Computed values

AlSn3SbI8Cl4 in #147
functional: DFT (r2SCAN)
incompressibility: 6 GPa

Ge<sub>2</sub>O<sub>7</sub>Sm<sub>2</sub> in Fd-3m, cubic
functional: DFT (r2SCAN)
incompressibility: 209 GPa

Mg9Be in Pmmn
functional: DFT (r2SCAN)
incompressibility: 43 GPa

Na5TlC12(BH4)2 in P-3m1
functional: r2SCAN+rVV10
incompressibility: 69 GPa

Co<sub>9</sub>I<sub>25</sub>Ni<sub>5</sub>Si<sub>13</sub>Y<sub>26</sub> in R3, rhombohedral
functional: DFT (r2SCAN)
incompressibility: 22 GPa

Ni<sub>2</sub>CuGa intermetallic in P-3m1, trigonal
functional: DFT (r2SCAN)
incompressibility: 184 GPa

CaLaPb<sub>6</sub> intermetallic in Fm-3m, cubic
functional: DFT (r2SCAN)
incompressibility: 47 GPa

Ba2Ca2Ni13 in R-3m
functional: DFT (r2SCAN)
incompressibility: 30 GPa

calcium nickel oxide CaNi<sub>4</sub>O<sub>8</sub> in R-3m, rhombohedral
functional: r2SCAN+U+rVV10
incompressibility: 110 GPa

MgAl2O4 in Imma
functional: DFT (r2SCAN)
incompressibility: 203 GPa
measured: MgAl2O4 (Fd-3m): bulk modulus 196.2 GPa

LiYMgTe3 in P6322
functional: r2SCAN+rVV10
incompressibility: 50 GPa

A15 AlMo<sub>3</sub>
functional: DFT (PBEsol)
incompressibility: 240 GPa